- polar orthorhombic (space group No. 29) ZrO₂ co-substituted with La (6.25% of cation sites) and Ce (3.12% of cation sites) plus compensating O-site vacancies (1.56% of O sites), stress-free, one Zr₂₉La₂CeO₆₃ SQS, most favourable unconstrained ferroelectric reversal path identified in a cell of 32 f.u.: HSE06 on r2SCAN+rVV10 geometries (remark: the saddle is unconfirmed) calculated Eg (at the transition state) 4.08 eV